Calculated properties

| crystal | symmetry | functional | volume [Å³ per atom] |
|---|---|---|---|
| KAlSeTe | I2$_{1}$2$_{1}$2$_{1}$ | r²SCAN | 32.7 |